Simulation summary

Formula  Space group  Functional  Result
Sc4NiZnGa2  R-3m, rhombohedral  r2SCAN  magnitude of C_Q(Zn) 2.71 MHz; highest zero-field quadrupole resonance frequency of the Zn nuclei 0.813 MHz; electric field gradient V_zz at Ga 0.07 ×10²¹ V/m²; EFG asymmetry parameter η at the Ga site 0.00; magnitude of C_Q(Ga) 0.293 MHz; highest zero-field quadrupole resonance frequency of the Ga nuclei 0.147 MHz
YCu4Co3O12  Im-3  r2SCAN+U  magnitude of C_Q(O) 6.41 MHz; highest zero-field quadrupole resonance frequency of the O nuclei 1.85 MHz